Computed values

According to PBEsol on HSE06 geometries, gallium-site chromium in cubic GaP (charge 0, spin 3/2, about C3v symmetry, nucleus: P with 3 Ga at 2.35 to 2.38 Å and 1 Cr at 2.36 Å, 2.36 Å from the atom with the most spin, mean of 3 alike) (remark: the isotropic part lacks core polarization; in a test radical the isotropic part was over 25% off the all-electron value) has an isotropic ³¹P hyperfine coupling a of -45.0 MHz and an axial ³¹P hyperfine coupling b (A∥ = a + 2b) of -8.99 MHz.
According to PBEsol on HSE06 geometries, P on Si's site next to a vacancy of O in ZrSiO4 (space group I41/amd) (charge 0, spin 1/2, about Cs symmetry, nucleus: P with 3 O at 1.60 to 1.63 Å, part of the defect, 3.08 Å from the atom with the most spin) (remark: the isotropic part lacks core polarization; in a test radical the isotropic part was over 25% off the all-electron value) has an isotropic ³¹P hyperfine coupling a of 918 MHz and an axial ³¹P hyperfine coupling b (A∥ = a + 2b) of 18.0 MHz.
According to r2SCAN on HSE06 geometries, substitutional phosphorus complexed with substitutional bismuth in alpha-Ge (at the measured lattice, charge +1, spin 1/2, about Cs symmetry, nucleus: P with 3 Ge at 2.37 to 2.38 Å and 1 Bi at 2.76 Å, part of the defect and with the most spin) (remark: this charge is never the stable one; the isotropic part lacks core polarization) has an isotropic ³¹P hyperfine coupling a of 494 MHz and an axial ³¹P hyperfine coupling b (A∥ = a + 2b) of 74.7 MHz.
At the HSE level, hydrogen in an interstitial position complexed with a missing phosphorus atom in zinc-blende InP (space group F-43m, cubic) (charge +1, spin 1/2, about Cs symmetry, nucleus: P with 4 In at 2.55 to 2.60 Å, 2.6 Å from the atom with the most spin) (remark: this charge is never the stable one; the isotropic part lacks core polarization) shows an isotropic ³¹P hyperfine coupling a of 96.9 MHz and an axial ³¹P hyperfine coupling b (A∥ = a + 2b) of 13.2 MHz.
According to DD-PBE0 on HSE06 geometries, silicon-site phosphorus complexed with nitrogen-site carbon in sinoite (Si2N2O) (charge -1, spin 1/2, about C1 symmetry, nucleus: P with 1 C at 1.71 Å, 1 O at 1.74 Å and 2 N at 1.74 to 1.86 Å, part of the defect and with the most spin) (remark: this charge is never the stable one; the isotropic part lacks core polarization) has an isotropic ³¹P hyperfine coupling a of 3195 MHz and an axial ³¹P hyperfine coupling b (A∥ = a + 2b) of 134 MHz.
At the HSE level, nitrogen-site phosphorus complexed with gallium-site iron in wurtzite GaN (charge -1, spin 2, about Cs symmetry, nucleus: P with 3 Ga at 2.20 Å and 1 Fe at 2.25 Å, part of the defect, 2.25 Å from the atom with the most spin) (remark: the isotropic part lacks core polarization) shows an isotropic ³¹P hyperfine coupling a of 56.6 MHz and an axial ³¹P hyperfine coupling b (A∥ = a + 2b) of 4.01 MHz.
According to PBEsol on HSE06 geometries, silicon-site phosphorus complexed with oxygen-site nitrogen in hafnon (HfSiO4) (charge -1, spin 1/2, about C1 symmetry, nucleus: P with 3 O at 1.55 to 1.58 Å and 1 N at 1.56 Å, part of the defect, 3.65 Å from the atom with the most spin) (remark: this charge is never the stable one; not a gapped ground state in this method; the isotropic part lacks core polarization; in a test radical the isotropic part was over 25% off the all-electron value) has an isotropic ³¹P hyperfine coupling a of 6.82 MHz and an axial ³¹P hyperfine coupling b (A∥ = a + 2b) of 4.48 MHz.